Within r²SCAN, Ni2AuCuSn4 in No. 164 is found to have a density of states within about 0.4 eV of the Fermi level of 0.421 states/eV per atom.